Compound, Symmetry, System, Method, Remark, Result
BaIn₂Ir₄Sn₄, I-42m, -, r²SCAN, doubtful: the gap is so narrow that the bands may be inverted, harmonic average of the effective mass of holes over crystal directions 0.459 m₀
MgHg₂SeTe₂, Cm, -, PET-MAD-S 1.6 (machine-learned potential), -, mean atomic volume 33 Å3/atom
TiMo₇, P4/mmm, "V_Mo⁰ (site 3 of 4), supercell of 32 atoms, under molybdenum-rich conditions", PBEsol, -, E_f 4.0 eV
MgOsO₄, Cmmm, -, HSE12+SOC, doubtful, electron effective mass m* 6.37 m₀
ScAgSn, P-6m2, -, HSE06, -, computed band gap 0.0 eV
Cd₉Hg₆TeSe₁₄, Cm, -, HSE06, -, computed max. energy gap near EF 0.740 eV; computed electronic gap between occupied and empty levels 0.740 eV
Ni₃Sb₄O₆F₆, I-43m, "S_O, substituted fraction x = 1/12", PBEsol, not the ground state, total spin moment per cell 12 μB; largest single-site spin moment (m_max) 1.671 μB
Sr₂Ca₂Bi₂S, I4/mmm, -, PET-MAD-S 1.6 (machine-learned potential), -, mean atomic volume 34 Å3/atom
Cd₆S₅Se, Pmmm, "I_S (site 3 of 3), substituted fraction x = 1/20", PBEsol, -, computed electronic gap between occupied and empty levels 0.000 eV
Cr₃GaN, R-3m, "Hg_Ga, substituted fraction x = 1/7", PBEsol, -, electronic DOS in a window of about ±0.4 eV centered on the Fermi energy 1.061 states/eV per atom
LaTaN2O, Pbcm, "(010) surface, 8.4 Å film", TM, -, VBM depth below vacuum 5.2 eV
K₂PbO₂, P-1, "F_O (site 1 of 4), substituted fraction x = 1/16", r2SCAN+rVV10, doubtful: it includes the strain energy of another functional's geometry, ΔE_sub -1.2 eV